{"compound": "AgAlSe2", "space_group": "P-4m2", "system": "Sn substituting for Al, 1 in 8", "method": "r²SCAN", "lattice constant a [Å]": 3.996, "lattice constant c [Å]": 6.315, "mean distance from the doped site to its 4 nearest neighbours [Å]": 2.728, "change in volume per atom [%]": 2.538}
{"compound": "cubic CoN", "space_group": "F-43m", "method": "r²SCAN", "lattice constant a [Å]": 4.220, "density [g/cm³]": 6.447, "mean distance to the nearest neighbour [Å]": 1.827, "mean distance from Co to its 4 nearest neighbours [Å]": 1.827, "lab value": "a = 4.297 Å (zincblende)"}
{"compound": "Sr2SnSe4", "space_group": "Ama2", "method": "r²SCAN", "lattice constant a [Å]": 10.55, "lattice constant b [Å]": 10.81, "lattice constant c [Å]": 7.582}
{"compound": "monoclinic Y2Ru2BSi2", "space_group": "C2/m", "method": "r²SCAN", "lattice constant a [Å]": 10.79, "lattice constant b [Å]": 4.141, "lattice constant c [Å]": 6.929}
{"compound": "rhombohedral Mg2VIn3S8", "space_group": "R-3m", "method": "r²SCAN", "lattice constant a [Å]": 7.563, "lattice constant c [Å]": 18.39}
{"compound": "monoclinic LaB3O6", "space_group": "C2/c", "system": "Al substitutional on B (AlB) (3-fold site), 1 in every 12 substituted", "method": "HSE", "lattice constant a [Å]": 10.02, "lattice constant b [Å]": 8.226, "lattice constant c [Å]": 6.552, "mean distance from the doped site to its 3 nearest neighbours [Å]": 1.710, "change in volume per atom [%]": 2.117}
{"compound": "Sb2Te3", "system": "sheet", "method": "r²SCAN", "lattice constant a [Å]": 4.296, "height between the outermost atoms [Å]": 7.364}
{"compound": "NiAs-type MgTe", "space_group": "P63/mmc", "method": "HSE", "lattice constant a [Å]": 4.198, "lattice constant c [Å]": 6.838}